Calculated properties

With DFT (PBEsol), we obtain for Mn3 W5 [I4/mmm, No. 139] (remark: doubtful) a lowest optical-branch frequency at the BZ center (negative for an imaginary mode) of 111.1 1/cm.